Q: What does PBE give for a 2D sheet of Hf$_2$TiSnS$_8$ (uniaxial strain ε$_{yy}$ = +0.5%, y in-plane and ⊥ shortest lattice vector)?
A: The harmonic mean of the directional hole effective masses is 0.333 mₑ.

Task: estimate the PBE result for In$_2$GaAlN$_4$ (P3m1, #156) (+1.5% biaxial strain parallel to (11$\bar{2}$0), zero out-of-plane strain).
Answer: harmonic mean of the directional hole effective masses 0.187 mₑ, energy difference ΔE with respect to the unstrained lattice 6.284 meV/atom and mean in-plane stress σ$_∥$ (positive = tensile) 4.972 GPa

Task: estimate the LDA result for LaYBr$_3$Cl$_3$ (P$\bar{6}$, #174) (+2.25% (0001) biaxial strain) (remark: doubtful).
Answer: harmonic mean of the directional hole effective masses 1.032 mₑ

Task: estimate the r2SCAN result for Pb$_3$SnI$_8$ (P3m1, #156) (remark: doubtful).
Answer: harmonic mean of the directional hole effective masses 2.029 mₑ

Q: What does PBEsol give for Pb2Se2VO8Cl (P21) (at 6 GPa) (remark: doubtful)?
A: The harmonic mean of the directional hole effective masses is 4.670 mₑ.

Q: What does PBEsol give for a 2D sheet of GeSe (uniaxial Δa/a$_0$ = +1.5%, with a the shortest lattice vector)?
A: The harmonic mean of the directional hole effective masses is 0.114 mₑ, the energy difference ΔE with respect to the unstrained lattice is 1.085 meV/atom and the in-plane uniaxial stress (+ tensile, − compressive) is 0.646 N/m.

Q: What does rev-vdW-DF2 give for ScGe$_2$SbSe$_5$ (P3m1, #156) (-2.25% (0001) biaxial strain) (remark: doubtful: the gap is so narrow that the bands may be inverted)?
A: The harmonic mean of the directional hole effective masses is 0.823 mₑ.

Q: What does PBE give for KCuBrI (R3m) (at 1.5 GPa) (remark: doubtful)?
A: The harmonic mean of the directional hole effective masses is 0.840 mₑ.